Calculated properties

B3LYP-D4/C-PCM run on first intermediate in the aqueous cleavage of the Ge-O bond of Ge(OH)3-OSiH3 (a cluster model of SiGe's oxide) by water, 2 further explicit waters, in pure water, associative path; at this point: adduct finished: germanium–oxygen separation along the bond to the leaving group = 1.833 Å
B3LYP-D4/C-PCM run on intermediate for Ge-O bond breaking in aqueous HF etching of GeO2 (cluster model Ge(OH)3-OGe(OH)3), no further explicit waters, etchant at 1 mol/L, associative path; at this point: adduct finished: germanium–oxygen separation along the bond to the leaving group = 1.785 Å, new Ge–F bond length = 1.811 Å, angle between the newly formed bond and the leaving-group bond = 95 °
B3LYP-D4/C-PCM run on the intermediate in the aqueous cleavage of the Ge-O bond of Ge(OH)3-OSiH3 (a cluster model of SiGe's oxide) by F⁻, no further explicit waters, etchant at 1 mol/L, associative path; at this point: adduct finished: germanium–oxygen separation along the bond to the leaving group = 1.852 Å, new Ge–F bond length = 1.912 Å, angle between the newly formed bond and the leaving-group bond = 179 °
B3LYP-D4/C-PCM run on second transition state in the aqueous cleavage of the Ge-O bond of GeH(GeH3)2-OH (a cluster model of germanium) by water, 3 further explicit waters, in pure water, associative path; at this point: Ge-O breaks and 2 H transfers finished: germanium–oxygen separation along the bond to the leaving group = 2.281 Å, modulus of the imaginary frequency ω_i = 391 cm^-1